First-principles data

compound  space group  system  functional  remark  effective mass of electrons [m_e]
C22H8S6  P-1  at 1 GPa  EV93  doubtful  8.74
SiGeC2  P3m1  at 2 GPa  mBJ  -  0.41
C8H6N2O2S4  P-1  at 1.5 GPa  r2SCAN+rVV10  -  0.83
gold tungsten sulfide (Au2WS4)  I-42m  -  DFT (LDA)  -  0.31
Lu2CCl2  R-3m  +2% uniaxial strain along [1-100]  TASK  doubtful  0.52
MoW3Se4Te4  Cm  +2% uniaxial strain along [100]  rev-vdW-DF2  doubtful  0.55
Cu2AlBSe4  Ama2  -  TASK  -  0.42
tin oxide (SnO)  Pmn2_1  -1.5% biaxial strain in the (100) plane  r2SCAN+D3(BJ)  -  0.33
Sn2ZrPbO6  P4mm  -  SCAN  -  0.36
Ag2C2N2SeS  Pm  -  HLE16  -  0.92
C10H24P2O4  C2/m  +2% uniaxial strain along [001]  HSE06+D3(BJ)  -  1.82
AlGa6PSb6  Imm2  -  r2SCAN+rVV10  doubtful  0.07
nickel cobalt hafnium oxide (NiCo2HfO6)  R3  +2.4% biaxial strain in the (0001) plane, other dimensions held  HISS  -  1.41
lithium bismuth oxide (LiBiO3)  R3c  -  r2SCAN-L  -  0.51
ZnCdSr2O2S2  P3m1  -  DFT (LDA)  -  0.24
C28H26Sn2  P-1  -  HSE06+D3  doubtful: two programs disagree under rVV10  3.12